Computed values

Compound & System & Functional & Remark & E − E_start at s = 4.45 Å [meV per 5-atom cell] \\
\hline
an α-In2Se3-type monolayer of AlInS3 (S-Al-S-In-S from the bottom) & the polar form is the one with its fourfold metal below, uniform polarization reversal at fixed lattice, starting with the fourfold metal below and sixfold above, s is the path length over all atoms & r²SCAN+rVV10 & not checked against measurements & 309.0 \\